Simulation summary

| Compound | Space group | System | Theory | Remark | Result | observed |
|---|---|---|---|---|---|---|
| ErPtBi | F-43m | -1% biaxial strain in the (001) plane | PBEsol | - | calculated electronic band gap 0.00 eV | - |
| BiCu₂CsCl₆ | R-3 | -1% uniaxial strain along [0001] | r2SCAN | - | average lateral strain 0.401 % | - |
| Au₆PdLi | I4/mmm | - | LAK | doubtful: it includes the strain energy of another functional's geometry | formation energy from the elements -0.15 eV atom⁻¹ | - |
| germanium monoselenide (GeSe) | Cmcm | - | r²SCAN+rVV10 | - | DOS within ~0.2 eV of E_F 0.078 states/eV per atom | - |
| magnesia (MgO) | I4/m | - | r²SCAN+D3(BJ) | - | lowest ω_opt(Γ) (< 0 if imaginary) 117.1 cm⁻¹; ε_∞ (isotropic average) 2.534; orientationally averaged refractive index in the long-wavelength limit 1.592; optical birefringence (extraordinary minus ordinary) 0.011 | MgO (Fm-3m): refractive index = 1.715 (at 1529.52 nm, 296.45 K); MgO (phase not stated): electronic permittivity = 2.95 (square of refractive index, labelled sodium D line) |
| Ru₂YGeAs | I4mm | - | r2SCAN | - | DOS within ~0.4 eV of E_F 0.376 states/eV per atom; maximum phonon frequency at Γ (simulation cell) 293.5 cm⁻¹ | - |
| PtTiSi | P6₃mc | - | PET-OMat-S (machine-learned potential) | - | formation energy from the elements -0.91 eV atom⁻¹ | - |
| Ca2HfS4 | I4/mmm | - | AM05 | without LO-TO splitting | ω_max(Γ) 406 cm⁻¹ | - |
| Al₂LaYO₆ | R-3 | - | LDA | - | conduction-band effective mass 0.54 m_0 | - |
| SnNiAgSc | F-43m | - | PBEsol | - | formation energy from the elements -0.42 eV atom⁻¹ | - |
| CuBiOTe | P4/nmm | +0.75% uniaxial strain along [100] | PET-MAD-S 1.6 (machine-learned potential) | - | volume 19.7 Å3/atom | - |
| Cd₂SrBaO₂S₂ | P3m1 | - | LC-ωPBE | - | calculated min. direct gap 8.021 eV | - |
| TiHf₂CN₂ | Imm2 | - | SevenNet-l3i5 (machine-learned potential) | - | Voigt–Reuss–Hill shear modulus 138.2 GPa; aggregate Young's modulus Y (VRH) 347.8 GPa; isotropic Poisson ratio (VRH) 0.259; v_L (polycrystal) 6.256 km/s; polycrystalline transverse sound velocity 3.569 km/s; elastic Debye temperature θ_D 525.4 K | - |
| Ag₃Zr₆TiHf₂ | Cmmm | -1.5% biaxial strain in the (001) plane | AM05 | - | DOS within ~0.4 eV of E_F 0.897 states/eV per atom | - |
| InAu2AsS4 | P1 | at 6 GPa | r2SCAN | - | lowest ω_opt(Γ) (< 0 if imaginary) 47.27 cm⁻¹ | - |
| lutetium orthoaluminate (LuAlO₃) | R-3c | - | HSE06+BSE | - | n(589 nm) with excitonic effects 2.075 | LuAlO3 (Pnma): refractive index = 1.94 (single crystal, at 365 nm, Ce-activated) |
| Li₂CsP | Pmmn | - | r2SCAN | - | volume 25.1 Å3/atom | - |
| Pb₆S₅Se | C2/m | - | HSE06 | - | calculated min. direct gap 0.880 eV | - |
| W₃ZrSe₇Te | P3m1 | - | HSE06+D3(BJ) | - | calculated electronic band gap 0.00 eV | - |
| InCsBr₂ | R-3m | - | M06-SX | - | calculated electronic band gap 3.36 eV | - |
| cubic perovskite SrFeO3 | Pm-3m | - | r2SCAN | - | lowest ω_opt(Γ) (< 0 if imaginary) 169.2 cm⁻¹ | - |
| HgTi₂I₂Br₂ | C2/m | - | LDA | - | formation energy from the elements -1.07 eV atom⁻¹ | - |
| AuCuLa₁₀ | I4/mmm | - | HSE06 | - | calculated electronic band gap 0.00 eV | - |
| AuBiOTe | Cmme | at 3 GPa | PBEsol | - | volume 20.5 Å3/atom | - |